DFT results

| Formula | Space group | System | Method | Remark | Result |
|---|---|---|---|---|---|
| ScTa₅Nb₃ | Imm2 | - | r2SCAN-L | - | DOS within ~0.4 eV of E_F 1.377 states/eV per atom |
| NbPd2 | Immm | Mn substituting for Pd, 1 in 18 | DFT-r2SCAN | - | DOS within ~0.4 eV of E_F 0.613 states/eV per atom; near-E_F spin polarization -5.17 %; net spin magnetic moment per cell 3.71 Bohr magnetons; maximum site-projected spin moment 3.744 Bohr magnetons |
| CaRuZn | C2/m | Sr replacing Ca, 1 in 12 | r2SCAN+SOC | - | DOS within ~0.4 eV of E_F 0.581 states/eV per atom |
| SrRuCoAs2 | I-4m2 | - | rev-vdW-DF2 | - | DOS within ~0.4 eV of E_F 0.473 states/eV per atom |
| TaCo₂ | Fd-3m | Mn replacing Ta, 25% Mn | optB88-vdW | - | DOS within ~0.4 eV of E_F 1.369 states/eV per atom; near-E_F spin polarization -19.28 %; net spin magnetic moment per cell 6.42 Bohr magnetons; maximum site-projected spin moment 2.959 Bohr magnetons |
| C15 NbCr₂ | Fd-3m | In replacing Cr, 1 in 16 | DFT-HSE06 | - | DOS within ~0.4 eV of E_F 0.551 states/eV per atom |
| copper germanium selenide | Cm | P replacing Ge, 1 in 5 | DFT-PBEsol | - | DOS within ~0.4 eV of E_F 0.253 states/eV per atom |
| UCuO₄ | P2₁/c | - | DFT (LDA) | - | DOS within ~0.4 eV of E_F 0.400 states/eV per atom |
| Zr₆AuSn | Pm-3 | Bi replacing Sn, 1 in 4 | DFT-r2SCAN | - | DOS within ~0.4 eV of E_F 0.793 states/eV per atom |
| VMnFeAl | F-43m | - | optB88-vdW | - | DOS within ~0.4 eV of E_F 0.809 states/eV per atom; near-E_F spin polarization -55.63 %; maximum site-projected spin moment 0.791 Bohr magnetons |
| ScNi₉Ge₂ | P4/mmm | Sn replacing Ge, 1 in 8 | optPBE-vdW | - | DOS within ~0.4 eV of E_F 0.795 states/eV per atom |
| Ca5Hg3 | Fmmm | In substituting for Hg (9-fold site), 1 in 12 | BEEF-vdW | - | DOS within ~0.4 eV of E_F 0.915 states/eV per atom |
| NiAs-type SnCu | P6₃/mmc | - | DFT-HSE06 | - | DOS within ~0.4 eV of E_F 0.249 states/eV per atom |
| ScCoCuSn | F-43m | neutral Sc vacancy, 32-atom cell | DFT-HSE06 | - | DOS within ~0.4 eV of E_F 0.569 states/eV per atom |
| Sr₃CaZn₄ | P4/mmm | W replacing Ca, 1 in 4 | r2SCAN+SOC | - | DOS within ~0.4 eV of E_F 0.679 states/eV per atom |
| CuAl4 | I4/mmm | Si substituting for Al (next to 12 Al), 1 in 20 | DFT-PBEsol | - | DOS within ~0.4 eV of E_F 0.331 states/eV per atom |
| Hf2TaS4Te2 | P3m1 | - | MS1 | - | DOS within ~0.4 eV of E_F 0.362 states/eV per atom |
| Cu₆Zn₅Al | C2/m | Pd replacing Cu (next to 1 Al and 7 Zn), 1 in 18 | DFT-PBEsol | - | DOS within ~0.4 eV of E_F 0.234 states/eV per atom |
| phi-AgIn₂ | - | - | vdW-DF3-opt1 | - | DOS within ~0.4 eV of E_F 0.400 states/eV per atom |
| Hf₅Si₃ | P-31m | Ba replacing Hf (15-fold site), 1 in 30 | r2SCAN+SOC | - | DOS within ~0.4 eV of E_F 0.499 states/eV per atom |
| BaRu₂BP | I4mm | neutral vacancy on the Ba sublattice, 25-atom cell | r2SCAN+SOC | doubtful: the average over energy may be far from the value at the Fermi level itself, and can even change the other way | DOS within ~0.4 eV of E_F 0.391 states/eV per atom |
| Hf2SSe2Te | Pm | - | rev-vdW-DF2 | doubtful | DOS within ~0.4 eV of E_F 0.148 states/eV per atom |
| VCr₃ | Cmcm | neutral C in an interstitial position, 32-atom cell | DFT-PBEsol | - | DOS within ~0.4 eV of E_F 0.644 states/eV per atom |
| Sc₃Cu | Immm | - | DFT-PBEsol | - | DOS within ~0.4 eV of E_F 1.205 states/eV per atom |
| FrRbO₄ | C2/m | Cl replacing O (site 1 of 2), 1 in 16 | DFT-PBEsol | - | DOS within ~0.4 eV of E_F 1.264 states/eV per atom |
| Pd₂In | Pnma | - | HSE12s | - | DOS within ~0.4 eV of E_F 0.327 states/eV per atom |
| La₂PdAgSb₄ | P-4m2 | - | r2SCAN-L | - | DOS within ~0.4 eV of E_F 0.549 states/eV per atom |
| TiCr₃CuTe₈ | R3m | - | AM05 | - | DOS within ~0.4 eV of E_F 0.452 states/eV per atom; near-E_F spin polarization 37.10 %; maximum site-projected spin moment 2.953 Bohr magnetons |
| Sc₄C₂SSe | P-6m2 | P replacing C, 1 in 8 | r2SCAN+SOC | - | DOS within ~0.4 eV of E_F 0.151 states/eV per atom |
| Zr5P2Se4 | C2/m | - | mBEEF | - | DOS within ~0.4 eV of E_F 0.325 states/eV per atom |
| Cu7Al | Fm-3m | neutral Cu vacancy (next to 12 Cu), 32-atom cell | DFT-PBEsol | - | DOS within ~0.4 eV of E_F 0.298 states/eV per atom |
| HfCoAl₅ | P4/mmm | neutral vacancy on the Hf sublattice, 28-atom cell | rSCAN | - | DOS within ~0.4 eV of E_F 0.313 states/eV per atom |